[r²SCAN+U] SrCrF₄ (space group #15): elastic constant (C46) = -0.6 GPa
[r²SCAN+rVV10] gamma-NaAsSe₂: elastic constant (C46) = 0.2 GPa
[r²SCAN+rVV10] Cs2SnTe2Se (space group C2/m): elastic constant (C44) = 3.0 GPa, elastic constant (C55) = 7.9 GPa, elastic constant (C66) = 1.8 GPa, elastic constant (C15) = 5.2 GPa, elastic constant (C25) = -1.1 GPa, elastic constant (C35) = -3.8 GPa
[r²SCAN] ZrTi₂Ru (space group #71): elastic constant (C44) = 74.2 GPa, elastic constant (C55) = 70.9 GPa, elastic constant (C66) = 56.9 GPa
[r²SCAN+rVV10] Sr₂GaSbSe₅ (space group #36): elastic constant (C44) = 18.7 GPa, elastic constant (C55) = 37.3 GPa, elastic constant (C66) = 27.0 GPa
[r²SCAN] ordered Sr₀.₂₅Ca₀.₇₅Ga (space group #123): elastic constant (C11) = 86.7 GPa, elastic constant (C12) = 2.1 GPa, elastic constant (C13) = 29.3 GPa, elastic constant (C33) = 61.6 GPa, elastic constant (C44) = 36.3 GPa, elastic constant (C66) = 13.7 GPa
[r²SCAN] Fe₂NiPt (space group #139): elastic constant (C11) = 243 GPa, elastic constant (C12) = 182 GPa, elastic constant (C13) = 161 GPa, elastic constant (C33) = 316 GPa, elastic constant (C44) = 102 GPa, elastic constant (C66) = 129 GPa
[r²SCAN] MgSi₂ (space group #166): elastic constant (C11) = 155 GPa, elastic constant (C12) = 44.2 GPa, elastic constant (C13) = 32.3 GPa, elastic constant (C33) = 114 GPa, elastic constant (C44) = 28.1 GPa, elastic constant (C14) = -3.1 GPa